Computed values

Crystal; Space group; System; Functional; Remark; Result
L21 Au2InZr; -; neutral vacant gold site, simulation box of 32 atoms; r²SCAN-L; -; D(E) averaged from about 0.4 eV below to about 0.4 eV above E_F 0.359 states/eV per atom
tetragonal NbPtRh2; P4/mmm; tantalum on the niobium site, substituted fraction x = 1/8; DFT (PBEsol); -; D(E) averaged from about 0.4 eV below to about 0.4 eV above E_F 0.567 states/eV per atom
rhombohedral Ca2Ni3Pt; R-3m; neutral nitrogen in an interstitial position, simulation box of 24 atoms; hybrid DFT (HSE06); -; D(E) averaged from about 0.4 eV below to about 0.4 eV above E_F 0.380 states/eV per atom
ZrTa4; I4/m; Nb substituting for Ta, 1 in 20; DFT (r2SCAN); -; D(E) averaged from about 0.4 eV below to about 0.4 eV above E_F 1.286 states/eV per atom
monoclinic Ag2Al7Y3; C2/m; lead on the aluminum site (6-fold site), substituted fraction x = 1/21; DFT (r2SCAN); -; D(E) averaged from about 0.4 eV below to about 0.4 eV above E_F 0.318 states/eV per atom
PtNb2Se6; C2/m; -; DFT (PBEsol); -; D(E) averaged from about 0.4 eV below to about 0.4 eV above E_F 0.228 states/eV per atom
B8 aluminum arsenide; -; -; hybrid DFT (HSE06); -; D(E) averaged from about 0.4 eV below to about 0.4 eV above E_F 0.155 states/eV per atom
Heusler Ga2IrLi; -; -; SCAN; -; D(E) averaged from about 0.4 eV below to about 0.4 eV above E_F 0.397 states/eV per atom
tetragonal AlCo2Ge; P4/mmm; -; r²SCAN+rVV10; -; D(E) averaged from about 0.4 eV below to about 0.4 eV above E_F 0.473 states/eV per atom
trigonal Au2Bi3Cu4Sn3; P3m1; zinc on the gold site (next to 6 Bi and 2 Cu), substituted fraction x = 1/6; DFT (r2SCAN); -; D(E) averaged from about 0.4 eV below to about 0.4 eV above E_F 0.399 states/eV per atom
monoclinic NbS6V2; Cm; -; rVV10; -; "D(E) averaged from about 0.4 eV below to about 0.4 eV above E_F 0.452 states/eV per atom; electron spin polarization in an energy window around E_F -36.31 %; Voigt–Reuss–Hill shear modulus 26.12 GPa; Young's modulus (Voigt–Reuss–Hill average) 66.69 GPa; highest zone-center phonon frequency of the computed cell 378.8 cm^-1; maximum local spin moment 0.922 Bohr magnetons"
tetragonal CrPt14Rh; P4/mmm; zinc on the platinum site (site 5 of 5), substituted fraction x = 1/28; vdW-DF2; -; "D(E) averaged from about 0.4 eV below to about 0.4 eV above E_F 1.248 states/eV per atom; electron spin polarization in an energy window around E_F 13.91 %; total magnetization of the cell 3.959 Bohr magnetons; maximum local spin moment 2.342 Bohr magnetons"
tetragonal Co4Cu; I4/mmm; neutral vacant copper site, simulation box of 25 atoms; vdW-DF-cx; -; "D(E) averaged from about 0.4 eV below to about 0.4 eV above E_F 1.195 states/eV per atom; electron spin polarization in an energy window around E_F -66.45 %; total magnetization of the cell 32.36 Bohr magnetons; maximum local spin moment 1.652 Bohr magnetons"
monoclinic HfS2Se2Ti; Pm; -; rVV10; -; D(E) averaged from about 0.4 eV below to about 0.4 eV above E_F 0.245 states/eV per atom
KFeAs; P4/nmm; Co substituting for Fe, 1 in 8; DFT (PBEsol); -; D(E) averaged from about 0.4 eV below to about 0.4 eV above E_F 0.839 states/eV per atom
tetragonal ordered Ta0.5Nb0.5Ru3; I4/mmm; -; DFT (PBEsol); -; D(E) averaged from about 0.4 eV below to about 0.4 eV above E_F 1.107 states/eV per atom
trigonal CrMo2N4Ru; P3m1; neutral vacant ruthenium site, simulation box of 32 atoms; hybrid DFT (HSE06); -; D(E) averaged from about 0.4 eV below to about 0.4 eV above E_F 0.314 states/eV per atom
Y2IrNi; Fm-3m; -; r²SCAN+rVV10+SOC; -; D(E) averaged from about 0.4 eV below to about 0.4 eV above E_F 0.534 states/eV per atom
tetragonal Cr4Ga; I4/m; vanadium on the chromium site, x_V = 12.5%; hybrid DFT (HSE06); doubtful: the average over energy may be far from the value at the Fermi level itself, and can even change the other way; D(E) averaged from about 0.4 eV below to about 0.4 eV above E_F 0.441 states/eV per atom
tetragonal Co2GePSr; I4mm; -; r²SCAN+SOC; -; D(E) averaged from about 0.4 eV below to about 0.4 eV above E_F 0.549 states/eV per atom
rhombohedral As4S3SiY8; R-3m; neutral vacant arsenic site (site 1 of 2), simulation box of 32 atoms; r²SCAN+SOC; -; D(E) averaged from about 0.4 eV below to about 0.4 eV above E_F 0.286 states/eV per atom
cubic InYb; Pm-3m; -; r²SCAN+D4; doubtful: the average over energy may be far from the value at the Fermi level itself, and can even change the other way; D(E) averaged from about 0.4 eV below to about 0.4 eV above E_F 5.383 states/eV per atom
Ta3CrC4; P4/mmm; Fe substituting for Cr, 1 in 4; HSE03; -; "D(E) averaged from about 0.4 eV below to about 0.4 eV above E_F 0.259 states/eV per atom; electron spin polarization in an energy window around E_F 17.28 %; total magnetization of the cell 10.73 Bohr magnetons; maximum local spin moment 2.966 Bohr magnetons"
tetragonal BCPdY; P4/nmm; neutral vacant boron site, simulation box of 32 atoms; DFT (PBEsol); -; D(E) averaged from about 0.4 eV below to about 0.4 eV above E_F 0.229 states/eV per atom